Simulation summary

With PET-OMAD-S (machine-learned potential), we obtain for stishovite (silica) [P4_2/mnm] an elastic Debye temperature θD of 1147 K. Experimentally, it has a Debye temperature of 1217 K (stishovite, from elastic constants, from room-temperature mean sound velocity).
With DFT (r2SCAN), we obtain for intermetallic MoTaW2 [P4/mmm] an elastic Debye temperature θD of 361.2 K.
With DFT (r2SCAN), we obtain for CsCl-type PdCa [Pm-3m] an elastic Debye temperature θD of 235.7 K.
With DFT (PBEsol), we obtain for BPSe4 [I-4] an elastic Debye temperature θD of 250.7 K.
Calculations on AlScIn2N4 (aluminum scandium indium nitride) [R-3m] with DFT (PBEsol) yield an elastic Debye temperature θD of 620.8 K.
Calculations on ordered K0.75Li0.25F [Pm-3m] with DFT (PBEsol) yield an elastic Debye temperature θD of 372.0 K.
Calculations on intermetallic PdCuSn2 [P-3m1] with DFT (PBEsol) yield an elastic Debye temperature θD of 249.0 K.
With DFT (PBEsol), we obtain for SnSiO4 [Cmmm] an elastic Debye temperature θD of 721.5 K.